Calculated properties

| formula | space group | case | method | remark | result |
|---|---|---|---|---|---|
| HfO2 | No. 29 | defect pair of an aluminum-for-hafnium substitution and a titanium-for-hafnium substitution (AlHf–TiHf), in its lowest form at each charge | DFT-HSE06 | not checked against measurements | relaxation volume ΔV_rel of the -1 charge state, Fermi energy at the valence band edge -4.2 Å³; defect relaxation volume in charge state -1 at E_F = E_CBM -5.7 Å³; gradient of formation energy against tensile biaxial strain, (001) plane, charge -1, p-type limit (E_F at VBM) 84 meV/%; first derivative of the defect formation energy with respect to tensile strain, [100] uniaxial stress, q = -1, Fermi level pinned at the top of the valence band -37 meV/% |
| transition state of the gas-phase ligand exchange Rh(EtCp)(cod) + Al(CH3)3 → Rh(CH3)(cod) + Al(EtCp)(CH3)2 | - | singlet path, step 1 of 2; cod: 1,5-cyclooctadiene | ωB97X-D3(BJ) | - | Al–C distance (bond formed in the reaction) 2.32 Å; Mayer bond order of the Al–C bond formed in the reaction 0.45 |
| HfZrO4 | Cmmm | Mn on Zr's site | r2SCAN with HSE06 band edges | such peaks were too low in GaN; this method missed its lab check on levels | luminescence peak if a centre of charge 0 captures an electron radiatively 1.80 eV |
| amorphous In-Ga-Zn-O (In:Ga:Zn = 1:2:1) | - | O atom (bonded to 2 Ga and 1 Zn; 3.59 Å from the defect) at an O vacancy (charge 0; the missing O was bonded to 1 In, 1 Ga and 1 Zn; nearest metals Ga at 1.7 Å, In at 1.8 Å, Zn at 1.9 Å, Ga at 3.7 Å and In at 4.0 Å) | DFT-r2SCAN | such values missed their lab check; a learned potential made the glass | oxygen-17 quadrupolar coupling C_Q 4.96 MHz; quadrupolar asymmetry 0.89 |